Computed values

C$_{10}$H$_6$Cl$_2$N$_2$S$_2$ [P$\bar{1}$, no. 2] / rVV10 (remark: without LO-TO splitting) / maximum zone-center phonon frequency (no LO-TO splitting) 3126 cm⁻¹
Au$_2$Ti [P6/mmm, no. 191] / optB86b-vdW / E$_{form}$ -0.3 eV per atom
Ba4Au2SbP [P2/m] / PBEsol / m$_h$* (harmonic average over directions) 0.205 m_e / G$_{Hill}$ 10.18 GPa / Hill-averaged Young's modulus 26.22 GPa / Poisson's ratio from the Hill-averaged bulk and shear moduli 0.288 / longitudinal sound velocity v$_l$ (polycrystalline) 2.338 km s⁻¹
TiSSe [Cc, no. 9] / r2SCAN / average volume per atom 28 A^3/atom
Mg$_2$Ge [Pnma, no. 62] / LDA / average volume per atom 19 A^3/atom
Mo7Co [Im-3m] / PBEsol+DMFT / maximum dynamically screened moment of a d shell in the paramagnetic state 0.926 μ_B / highest instantaneous on-site magnetic moment of the d electrons 1.771 μ_B / ratio of the quasiparticle effective mass to the band mass 1.712
CrNb$_3$Hf$_2$N$_6$ [P3m1, no. 156] / OFR2 (remark: doubtful: it includes the strain energy of another functional's geometry) / E$_{form}$ -1.4 eV per atom
Al$_8$Co$_2$Ni$_2$W$_3$Ru [Fmmm, no. 69] / LDA / N(E) within ~0.4 eV of E$_F$ 0.651 states/eV per atom
Ga$_2$Zn$_2$YNa [P$\bar{3}$m1, no. 164] / PBEsol / average volume per atom 20 A^3/atom
MgCdZn4O6 [P3] / HSEsol / computed smallest direct gap 2.431 eV
Sc4BP2 [I4/mmm] / HSE06 / N(E) within ~0.2 eV of E$_F$ 0.443 states/eV per atom
PbSnV$_6$ [Pm$\bar{3}$, no. 200] / MS-PBEl (remark: doubtful: the cells may be in different spin or electronic states, so their differences needn't come from the stated change) / N(E) within ~0.2 eV of E$_F$ 1.395 states/eV per atom